First-principles data

Crystal; Symmetry; System; Theory; Remark; Result; observed
ordered Mg₀.₅Cd₀.₅PtIn; P4̄m2, tetragonal; -; DFT-r2SCAN; -; average volume per atom 21 A^3/atom; -
NaCl-type InSe; -; biaxial ε_∥ = +0.75%, (001) plane; DFT-r2SCAN; doubtful: the k-mesh, or the interpolation on it, may be too coarse; average volume per atom 25 A^3/atom; -
LuCuOS; P4/nmm, tetragonal; at 5 GPa; DD-RSH-CAM; -; theoretical energy band gap 3.4 eV; -
InAl₅AsSb₅; P3m1, trigonal; at 3 GPa; B1WC; -; theoretical lowest direct band-gap energy E_dir 1.500 eV; -
barium gallium tungsten oxide Ba₃Ga₂WO₉; P3̄m1, trigonal; -; DFT-PBEsol; -; "G_VRH 68.78 GPa; Hill-averaged Young's modulus 178.9 GPa; elastic stiffness constant C11 271.1 GPa; elastic stiffness constant C12 101.6 GPa; elastic stiffness constant C13 74.69 GPa"; -
HP3-SiS₂; -; -; MN12-SX; -; theoretical energy band gap 4.2 eV; -
rubidium lanthanum thallium selenide RbLa₂TlSe₄; P6̄m2, hexagonal; -; DFT-HSE06; -; theoretical energy band gap 2.7 eV; -
Be₂PN₃; Cmc2₁, orthorhombic; +1.5% [001] uniaxial strain, lateral dimensions fixed; rMS-RPBEl; -; "energy relative to the unstrained structure 2.740 meV/atom; uniaxial stress σ (positive in tension) 7.936 GPa"; -
hexagonal La2O3; P-3m1; +3.6% shear strain between [0001] and [11-20]; DFT-HSE06; -; theoretical energy band gap 5.2 eV; unstrained La2O3 (hexagonal, P-3m1): band gap = 5.8 eV
Cu2ZnSnS2Se2; Fmm2; -; DFT-HSE06; -; theoretical lowest direct band-gap energy E_dir 0.840 eV; -
Al4PSb3; P-4m2; -; rev-vdW-DF2; -; theoretical energy band gap 0.9 eV; -
Sc₃In₂Ga intermetallic; P4/mmm, tetragonal; -; DFT-PBEsol; -; average volume per atom 20 A^3/atom; -